First-principles data

r2SCAN with HSE06 band edges gives vanadium on the Ga site in luzonite Ga₃AlAs₄ in P4̄3m (ordered alloy, at the chemical-potential limit that minimizes the defect formation energy, μ_V = -0.57 eV and μ_Ga = -0.15 eV referenced to the elements) (remark: not converged with the cell's size; not checked against measurements) a formation energy with Fermi level at valence band top (charge +1) of 1.40 eV.
HSE predicts that Rh on the As site in alpha-As₂Se₃ (Wyckoff site 4e with 3 Se neighbors at an average distance of 2.42 Å, chemical potentials set to those of the pure elements) (remark: a hybrid suits this metal reservoir poorly; not checked against measurements) has a formation energy with Fermi level at valence band top (charge -4) of 7.24 eV.
r2SCAN with HSE06 band edges gives N on the O site in zircon-type ZrSiO₄ (growth conditions chosen to minimise the dopant's formation energy, chemical potentials of -1.03 eV (N) and -3.85 eV (O) referenced to the elements) (remark: not checked against measurements) a formation energy with Fermi level at valence band top (charge +3) of -1.65 eV, a formation energy with Fermi level at valence band top (charge +2) of 0.31 eV, a formation energy with Fermi level at valence band top (charge +1) of 1.12 eV, a formation energy with Fermi level at valence band top (charge 0) of 2.50 eV, a formation energy with Fermi level at valence band top (charge -1) of 5.02 eV and a formation energy with Fermi level in mid gap of 1.80 eV.
r2SCAN with HSE06 band edges gives interstitial Pd in InAlP₂ in P4̄m2 (growth conditions chosen to minimise the dopant's formation energy, Pd chemical potential -0.79 eV referenced to the element) (remark: a lower state may be missing; not checked against measurements) a formation energy with Fermi level at valence band top (charge +1) of 1.29 eV, a formation energy with Fermi level at valence band top (charge 0) of 1.51 eV and a formation energy with Fermi level in mid gap of 1.51 eV.
HSE gives interstitial Ar in ceria (CeO₂) in Fm3̄m (chemical potentials referenced to the elemental phases) (remark: a lower state may be missing; the guest may have taken a host atom's site; not checked against measurements) a formation energy with Fermi level at valence band top (charge +2) of 4.51 eV.
r2SCAN with HSE06 band edges gives Mn on the Zn site in cubic ZnSe (growth conditions chosen to minimise the dopant's formation energy, chemical potentials of -1.87 eV (Mn) and -1.55 eV (Zn) referenced to the elements) (remark: not checked against measurements) a formation energy with Fermi level at valence band top (charge 0) of 0.11 eV and a formation energy with Fermi level in mid gap of 0.11 eV.
HSE predicts that Au on the Hf site in zircon-type HfSiO₄ (chemical potentials referenced to the elemental phases) (remark: a hybrid suits this metal reservoir poorly; not checked against measurements) has a formation energy with Fermi level at valence band top (charge -1) of 17.21 eV, a formation energy with Fermi level at valence band top (charge -2) of 20.01 eV and a formation energy with Fermi level at valence band top (charge -3) of 24.90 eV.
HSE predicts that Ba on B's site in zinc-blende BP in F-43m (with the pure elements as reservoirs) (remark: not converged with the cell's size; not checked against measurements) has a formation energy with Fermi level at valence band top (charge +1) of 8.70 eV.
r2SCAN with HSE06 band edges gives In on the Bi site in Aurivillius-phase SrBi₂Ta₂O₉ in Cmc2₁ (growth conditions chosen to minimise the dopant's formation energy, chemical potentials of -2.98 eV (In) and -1.73 eV (Bi) referenced to the elements) (remark: not checked against measurements) a formation energy with Fermi level at valence band top (charge 0) of 1.07 eV and a formation energy with Fermi level in mid gap of 1.07 eV.
r2SCAN with HSE06 band edges gives Ni on the Mg site in MgZn₃Se₄ in P4̄3m (ordered alloy, at the chemical-potential limit that minimizes the defect formation energy, μ_Ni = -0.33 eV and μ_Mg = -2.55 eV referenced to the elements) (remark: the defect may not keep this charge in a larger cell; not checked against measurements) a formation energy with Fermi level at valence band top (charge +2) of 0.66 eV.
r2SCAN+rVV10 with HSE06 band edges gives interstitial Zn in orthorhombic Sb₂S₃ (growth conditions chosen to minimise the dopant's formation energy, Zn chemical potential -1.42 eV referenced to the element) (remark: a lower state may be missing; not checked against measurements) a formation energy with Fermi level at valence band top (charge +2) of -0.95 eV, a formation energy with Fermi level at valence band top (charge +1) of 0.53 eV, a formation energy with Fermi level at valence band top (charge 0) of 1.28 eV and a formation energy with Fermi level in mid gap of 0.87 eV.
r2SCAN+rVV10 with HSE06 band edges + a hydrogenic model with r2SCAN's band mass gives interstitial Si in rhombohedral Bi2Te3 in R-3m (in the growth that favours it most, with chemical potentials relative to the elements of 0 eV for Si) (remark: a lower state may be missing; not checked against measurements) a formation energy with Fermi level at valence band top (charge +1) of 1.37 eV and a formation energy with Fermi level at valence band top (charge 0) of 2.21 eV.